Computed values

Q: What does PBEsol+D3(BJ) give for the (110) surface plane of La8AuZn2 (space group C2/m) (10.0 Å thick film) (remark: doubtful: it includes the strain energy of another functional's geometry)?
A: The E_surf is 1.35 J/m².

Q: What does hybrid DFT (HSE06) give for the (001) surface plane of Rh2Pt3 (space group I4/mmm) (9.7 Å thick film) (remark: doubtful: it includes the strain energy of another functional's geometry)?
A: The E_surf is 1.90 J/m².

Task: estimate the EAM (force field) result for the (010) surface plane of TiTa (space group Cmmm) (8.0 Å thick film).
Answer: E_surf 1.28 J/m²

Q: What does hybrid DFT (HSE06) give for the (10-10) surface plane of ZrV2 (space group P6_3/mmc) (4.5 Å thick film) (remark: doubtful: it includes the strain energy of another functional's geometry)?
A: The E_surf is 1.87 J/m².

Task: estimate the DFT (r2SCAN) result for the (100) surface plane of Mg5In2Ga (space group I4/mmm) (6.7 Å thick film).
Answer: E_surf 0.67 J/m²

Q: What does DFT (PBEsol) give for the (100) surface plane of Ti3Pd7 (space group C2/m) (6.9 Å thick film)?
A: The E_surf is 2.11 J/m².

Task: estimate the hybrid DFT (HSE06) result for the (110) surface of K2PuCl6 (space group C2/m) (11.7 Å film) (remark: doubtful: it includes the strain energy of another functional's geometry).
Answer: E_surf 0.03 J/m²

Task: estimate the DFT (LDA) result for the (001) surface plane of CoNiSi (space group Pnma) (10.5 Å thick film) (remark: doubtful: it includes the strain energy of another functional's geometry).
Answer: E_surf 2.80 J/m²

Task: estimate the PET-OMat-S (machine-learned potential) result for the (110) surface of Pt5PdZn4 (space group P4/mmm) (7.9 Å film).
Answer: E_surf 1.49 J/m²

Q: What does hybrid DFT (HSE06) give for the (001) surface plane of Li4SeO5 (space group C2/c) (15.5 Å thick film)?
A: The E_surf is 0.61 J/m².

Q: What does hybrid DFT (HSE06) give for the (010) surface of Ti5WGe2Si2 (space group Cmmm) (4.4 Å film) (remark: doubtful: it includes the strain energy of another functional's geometry)?
A: The E_surf is 1.30 J/m².

Q: What does hybrid DFT (HSE06) give for the (100) surface of TiPtNiZn (space group I-4m2) (5.7 Å film) (remark: doubtful: it includes the strain energy of another functional's geometry)?
A: The E_surf is 2.17 J/m².

Q: What does DFT (PBEsol) give for the (10-10) surface plane of Rh2Pd7 (space group P-31m) (16.3 Å thick film)?
A: The E_surf is 2.23 J/m².

Q: What does DFT (PBEsol) give for the (10-10) surface plane of Nb2Ru (space group P-3m1) (11.7 Å thick film)?
A: The E_surf is 2.85 J/m².

Task: estimate the SevenNet-0 (machine-learned potential) result for the (10-11) surface plane of Ni2AuSn2Sb2 (space group R-3m) (11.0 Å thick film).
Answer: E_surf 0.38 J/m²

Task: estimate the GAM result for the (110) surface plane of Cr5Mn (space group C2/m) (10.6 Å thick film) (remark: doubtful: it includes the strain energy of another functional's geometry).
Answer: E_surf 4.20 J/m²

Q: What does DFT (r2SCAN) give for the (001) surface of Ta3WRu2 (space group Imma) (6.7 Å film)?
A: The E_surf is 3.08 J/m².

Q: What does DFT (PBEsol) give for the (100) surface of ZrCoPt2 (space group I4/mmm) (7.8 Å film)?
A: The E_surf is 2.54 J/m².

Task: estimate the hybrid DFT (HSE06) result for the (010) surface plane of HfTa2C2 (space group Immm) (8.6 Å thick film) (remark: doubtful: it includes the strain energy of another functional's geometry).
Answer: E_surf 2.37 J/m²

Q: What does DFT (PBEsol) give for the (010) surface plane of MgSiPAs (space group Cc) (4.1 Å thick film)?
A: The E_surf is 0.68 J/m².

Q: What does DFT (LDA) give for the (11-20) surface plane of NiAgAl3 (space group R3m) (4.2 Å thick film) (remark: doubtful: it includes the strain energy of another functional's geometry)?
A: The E_surf is 1.40 J/m².

Q: What does DFT (r2SCAN) give for the (001) surface plane of Pt5P2 (space group C2/c) (7.3 Å thick film)?
A: The E_surf is 1.37 J/m².

Task: estimate the vdW-DF-cx result for the (010) surface plane of CdZnSSe (space group Pm) (18.1 Å thick film) (remark: doubtful: it includes the strain energy of another functional's geometry).
Answer: E_surf 0.48 J/m²

Q: What does hybrid DFT (HSE06) give for the (100) surface plane of ZrS2 (space group P2_1/m) (4.8 Å thick film)?
A: The E_surf is 0.13 J/m².

Task: estimate the hybrid DFT (HSE06) result for the (11-20) surface plane of Sc3Zr (space group P-6m2) (8.1 Å thick film) (remark: doubtful: it includes the strain energy of another functional's geometry).
Answer: E_surf 1.37 J/m²

Q: What does BEEF-vdW give for the (110) surface plane of Hf3TaNi2 (space group Fmm2) (6.6 Å thick film) (remark: doubtful: it includes the strain energy of another functional's geometry)?
A: The E_surf is 2.23 J/m².

Task: estimate the DFT (PBEsol) result for the (100) surface plane of Au5Cu4Ga2 (space group C2/m) (4.3 Å thick film).
Answer: E_surf 1.35 J/m²

Q: What does SOGGA give for the (101) surface plane of Ca3La4 (space group I4/mmm) (11.1 Å thick film) (remark: doubtful: it includes the strain energy of another functional's geometry)?
A: The E_surf is 0.79 J/m².

Q: What does r2SCAN+D3(BJ)-ATM give for the (001) surface plane of NaScGe2O6 (space group C2/c) (10.7 Å thick film)?
A: The E_surf is 1.42 J/m².

Q: What does DFT (PBEsol) give for the (010) surface plane of Hf2Nb2CN2 (space group Imm2) (11.2 Å thick film)?
A: The E_surf is 1.81 J/m².

Task: estimate the DFT (r2SCAN) result for the (010) surface plane of Pt4Pd3 (space group Immm) (9.8 Å thick film).
Answer: E_surf 1.90 J/m²

Task: estimate the DFT (r2SCAN) result for the (110) surface plane of LaPd2Sn2 (space group C2/m) (13.0 Å thick film).
Answer: E_surf 1.10 J/m²